Computed values

According to r2SCAN+rVV10, a neutral Te vacancy in tetragonal Zn3Mg2As2Te2 (P-421m, No. 113) has a change in net magnetic moment per vacancy of 0.00 μ_B.

According to r²SCAN, a neutral O vacancy in cubic Ag2Sb2O7 (Fd-3m, No. 227) has a change in net magnetic moment per vacancy of 0.14 μ_B.

At the r²SCAN level, a neutral N vacancy in MgAl2SiN4 (Pmn21) shows a change in net magnetic moment per vacancy of 1 μ_B.

According to r²SCAN, a neutral In vacancy in hexagonal Ti6In2N7 (P63/mmc, No. 194) has a change in net magnetic moment per vacancy of 0.00 μ_B.

According to r²SCAN, a neutral Al vacancy in rhombohedral AlTi2C (R-3m, No. 166) has a change in net magnetic moment per vacancy of 0.00 μ_B.

According to r²SCAN, a neutral Zr vacancy in tetragonal Zr3HfO8 (I-42m, No. 121) has a change in net magnetic moment per vacancy of 0.00 μ_B.

At the r²SCAN level, a neutral O vacancy in monoclinic BaZn2As2O8 (P21/c, No. 14) shows a change in net magnetic moment per vacancy of 0.00 μ_B.

At the r²SCAN level, a neutral Sr vacancy in SrIr4Sn6 (I-42m) shows a change in net magnetic moment per vacancy of 0.00 μ_B.

At the r2SCAN+rVV10 level, a neutral Te vacancy in BaCaTe2 (R-3m) shows a change in net magnetic moment per vacancy of 1.02 μ_B.

At the r2SCAN+rVV10 level, a neutral Te vacancy in orthorhombic Ba4GeTe2 (Pbam, No. 55) shows a change in net magnetic moment per vacancy of 0.01 μ_B.

According to r2SCAN+U, a neutral O vacancy in orthorhombic CrLiSiO4 (Pnma, No. 62) has a change in net magnetic moment per vacancy of 0.00 μ_B.

At the r2SCAN+rVV10 level, a neutral Te vacancy in monoclinic Ca16Si3Sb2Te7 (Pm, No. 6) shows a change in net magnetic moment per vacancy of 0.00 μ_B.

According to r²SCAN, a neutral Co vacancy in trigonal Ga5Ni4Co3 (P-3m1, No. 164) has a change in net magnetic moment per vacancy of -1.05 μ_B.

At the r²SCAN level, a neutral O vacancy in rhombohedral V3Al3O8 (R-3m, No. 166) shows a change in net magnetic moment per vacancy of 0.08 μ_B.

At the r2SCAN+rVV10 level, a neutral Ge vacancy in GeTa2Te4 (P21/c) shows a change in net magnetic moment per vacancy of 0.00 μ_B.

At the r²SCAN level, a neutral N vacancy in orthorhombic CoBaN (Pnma, No. 62) shows a change in net magnetic moment per vacancy of -0.98 μ_B.

At the r2SCAN+rVV10 level, a neutral Hg vacancy in tetragonal CdHgTe2 (I-42d, No. 122) shows a change in net magnetic moment per vacancy of 0.00 μ_B.

At the r²SCAN level, a neutral S vacancy in triclinic Mo3Li2S4 (P1, No. 1) shows a change in net magnetic moment per vacancy of 0.00 μ_B.

According to r²SCAN, a neutral Fe vacancy in Fe2VAl (P-3m1) (remark: unsure) has a change in net magnetic moment per vacancy of 0.00 μ_B.

At the r²SCAN level, a neutral Se vacancy in monoclinic Al2Ca4Sb2Se3 (C2/m, No. 12) shows a change in net magnetic moment per vacancy of 0.00 μ_B.

At the r2SCAN+U level, a neutral O vacancy in tetragonal AlFeLi2O4 (I-4, No. 82) shows a change in net magnetic moment per vacancy of 0.00 μ_B.

At the HSE level, a neutral O vacancy in monoclinic TiAs2O5 (P21/c, No. 14) shows a change in net magnetic moment per vacancy of 0.00 μ_B.

At the r²SCAN level, a neutral N vacancy in orthorhombic Zr2CeN4 (Pnma, No. 62) (remark: unsure) shows a change in net magnetic moment per vacancy of 0.00 μ_B.

According to r2SCAN+rVV10, a neutral S vacancy in cubic Sc2CdS4 (Fd-3m, No. 227) has a change in net magnetic moment per vacancy of 0.00 μ_B.

At the r2SCAN+U level, a neutral O vacancy in Li2NiO3 (C2/m) shows a change in net magnetic moment per vacancy of 0.00 μ_B.

At the r²SCAN level, a neutral O vacancy in cubic V4AlMgO8 (F-43m, No. 216) shows a change in net magnetic moment per vacancy of 1.15 μ_B.

At the r2SCAN+rVV10 level, a neutral Se vacancy in orthorhombic Cd2Sr3As2Se2 (Pnnm, No. 58) shows a change in net magnetic moment per vacancy of 0.00 μ_B.

According to r²SCAN, a neutral Hg vacancy in Zr5AgHg2 (I4/mcm) has a change in net magnetic moment per vacancy of -3.96 μ_B.

At the r²SCAN level, a neutral O vacancy in orthorhombic Sc4Pt3PdO14 (Pmna, No. 53) shows a change in net magnetic moment per vacancy of 0.00 μ_B.

According to r2SCAN+rVV10, a neutral Te vacancy in monoclinic AsTeSe (C2/m, No. 12) has a change in net magnetic moment per vacancy of 0.00 μ_B.

According to r²SCAN, a neutral N vacancy in tetragonal Ca6GeAsN2 (P42/mnm, No. 136) has a change in net magnetic moment per vacancy of 0.00 μ_B.

At the r²SCAN level, a neutral Se vacancy in Ca2MgZnAs2Se (R3m) shows a change in net magnetic moment per vacancy of 0.00 μ_B.